DFT results

Task: estimate the r2SCAN + T-matrix and Boltzmann transport result for a Si_i center in zinc-blende InP (charge state +2, free-carrier scattering neglected, defect concentration 1 × 10²⁰ cm⁻³) (remark: this method missed its lab check on dopants that give free carriers; the defect's scattering is probably a little low).
Answer: mean phonon-defect scattering rate (0.5 THz) 0.014 ns⁻¹, mean phonon-defect scattering rate (1 THz) 0.70 ns⁻¹, mean phonon-defect scattering rate (1.5 THz) 19 ns⁻¹, mean phonon-defect scattering rate (2 THz) 73 ns⁻¹ and mean phonon-defect scattering rate (3 THz) 140 ns⁻¹

Q: What does RPBE give for Al [Fm-3m, #225] (under uniaxial tension along [211], all other stress components relaxed)?
A: The true tensile stress (at 1% tensile strain) is 0.76 GPa, the true tensile stress (at 2.5% tensile strain) is 1.80 GPa, the true tensile stress (at 5% tensile strain) is 3.33 GPa, the true tensile stress (at 7.5% tensile strain) is 4.55 GPa, the true tensile stress (at 10% tensile strain) is 5.43 GPa and the true tensile stress (at 12.5% tensile strain) is 6.09 GPa.

Q: What does r2SCAN-D4//ωB97X-D3(BJ) give for the gas-phase dissociative ionization e⁻ + nPrSH → CH3CH2CH2S⁺ (rearranged) + H + 2 e⁻ (parent molecule: 1-propanethiol) (remark: not checked against measurements)?
A: The thermochemical threshold energy at 0 K is 10.45 eV.

Q: What does optB88-vdW on rev-vdW-DF2 geometries give for an ordered monolayer of the carboxylic acid C12H24O2 (R-COOH → RCOO* + ½ H2, R = undecyl) on bare W(110) (remark: this kind of calculation missed its lab check; at one density or more, a carboxylate has bent over, and binds through its carbon too)?
A: The packing density with the lowest energy per molecule (out of 3.54, 4.04 and 4.72) is 3.54 molecules/nm².

Task: estimate the DD-PBE0 on HSE06 geometries result for V_As–V_Ga in zinc-blende GaAs (charge -1, spin 1/2, about Cs symmetry, nucleus: As with 4 Ga at 2.44 to 2.49 Å, 2.47 Å from the atom with the most spin, mean of 2 alike) (remark: this charge is never the stable one; the isotropic part lacks core polarization).
Answer: isotropic ⁷⁵As hyperfine coupling a 32.1 MHz and axial ⁷⁵As hyperfine coupling b (A∥ = a + 2b) 12.7 MHz

Q: What does DFT (r2SCAN) give for an O atom (bonded to 1 In and 2 Ga; 2.76 Å from the defect) at an O vacancy holding one H (charge -1; as H on metal; the missing O was bonded to 3 Ga; nearest metals Ga at 1.8 Å, Ga at 2.2 Å, Ga at 2.4 Å, Ga at 2.8 Å and Zn at 3.2 Å) in amorphous In-Ga-Zn oxide (In:Ga:Zn = 1:4:1) (remark: such values missed their lab check; a learned potential made the glass; it may ionize in a larger cell; metals trap two of the electrons, and in HSE06 such forms are almost never as stable as charge +1)?
A: The quadrupole coupling C_Q of ¹⁷O is 5.71 MHz and the field-gradient asymmetry η is 0.39.

Q: What does PBEsol ΔSCF on r2SCAN+rVV10 geometries give for an F atom (bonded to 2 Hf of the surface) of reacted NF3 (split into NO (with O from the slab, with no bond to the surface) and 3 × F (on Hf)) on bare m-HfO2(-111) surface (coverage 0.76 × 10¹⁴ cm⁻²) (remark: its lab check passed, but had no case like this; other products may be lower)?
A: The core-level F 1s binding energy (from the vacuum level of the adsorbate-free surface, calibrated to one measured line) is 690.39 eV.

Task: estimate the a collision-limit estimate on r2SCAN-D4//PBE0-D3(BJ) result for the gas-phase reaction Y(SiMe3)3 → Y(SiMe3)2 + SiMe3 (remark: not checked against measurements).
Answer: log10 of an upper bound on the high-pressure rate constant in s⁻¹ (200 °C) -2.5, log10 of an upper bound on the high-pressure rate constant in s⁻¹ (300 °C) 1.4 and log10 of an upper bound on the high-pressure rate constant in s⁻¹ (400 °C) 4.1

Q: What does r2SCAN+rVV10 give for a (001) superlattice of rutile TiO2 and ZrO2 (3 and 1 cation planes in turn, stress-free, space group Imma, the ideal rutile cell's axes a ≤ b) (remark: this method missed its lab check; undoped rutile TiO2 comes out much too soft)?
A: The soft-mode frequency along a is 178 cm-1, the soft-mode frequency along b is 178 cm-1, the soft-mode frequency along c is 62 cm-1, the soft-mode share of the ionic permittivity along a is 0.65, the soft-mode share of the ionic permittivity along b is 0.65 and the soft-mode share of the ionic permittivity along c is 0.78.

Task: estimate the PBEsol (partly with r2SCAN force constants) + T-matrix and Boltzmann transport result for an Al_C center in 4H-SiC [P63mc, #186] (4H, C(h) site, charge state +1, 2 unpaired electrons, free-carrier scattering neglected, directionally averaged) (remark: the same calculation in r2SCAN missed its lab check on dopants that give free carriers; the defect's scattering is probably a little low; leaves out scattering by the defect's spin or reorientation; from a small supercell, whose images affect the defect strongly; sensitive to a small gap between the defect's levels).
Answer: threshold defect concentration (lowering the lattice thermal conductivity at 300 K by 10%) 1.3e+18 cm⁻³ and threshold defect concentration (lowering the lattice thermal conductivity at 300 K by 50%) 3e+19 cm⁻³

Task: estimate the r2SCAN+rVV10//rev-vdW-DF2 result for CH3CHCHC* dissociation to CH2CHCHC* + H* on the TiN(100) surface exposing both N and Ti (remark: the same calculation in rev-vdW-DF2 missed its lab check).
Answer: activation barrier from the adsorbed reactant 1.26 eV

Q: What does DFT (r2SCAN) give for Ga2O3 [C2/m, #12] (isostructural with β-Ga2O3, b < c < a setting, β = 104°, [010] compressive loading, remaining stresses relaxed to zero) (remark: past the first instability in r2SCAN)?
A: The volume change (at 12% compressive strain) is -6.2 %, the volume change (at 14% compressive strain) is -7.2 %, the volume change (at 16% compressive strain) is -8.5 %, the volume change (at 18% compressive strain) is -9.7 %, the volume change (at 20% compressive strain) is -11.0 % and the volume change (at 22% compressive strain) is -12.3 %.